First-principles data

| Formula | System | Method | Result |
|---|---|---|---|
| (101)-oriented alpha-cristobalite SiO2 with a silanol number of 4.9 OH/nm2 (all single silanols) | reaction B-O-H* + Sn(NMe2)4 → B-O-Sn(NMe2)3* + HNMe2 (next cycle's ligand exchange; following O-H* + BCl3 → O-BCl2* + HCl and then O-BCl2* + H2O → O-BCl(OH)* + HCl and then O-BCl(OH)* + H2O → O-B(OH)2* + HCl; the grafted B is bonded to one O of the surface), slab area 1.63 nm² per cell | r²SCAN+rVV10 | zero-point correction to the activation barrier (from the adsorbed state) -0.09 eV; zero-point correction to the transition-state energy (relative to the separated reactants) -0.07 eV; zero-point correction to the adsorption energy before reaction 0.01 eV; zero-point correction to the reaction energy (from the separated reactants to the separated products) -0.03 eV |
| GaAs(001)-β2(2×4), clean | reaction Si2H6(g) → SiH3* + SiH3* (dissociative adsorption) at the two atoms of one dimer (bare As and bare As), top dimer, 2.55 nm² surface cell | r²SCAN+rVV10 | zero-point correction to the activation barrier (from the adsorbed state) -0.02 eV; zero-point correction to the transition-state energy (relative to the separated reactants) -0.01 eV; zero-point correction to the adsorption energy before reaction 0.01 eV; zero-point correction to the reaction energy (from the separated reactants to the product) 0.02 eV |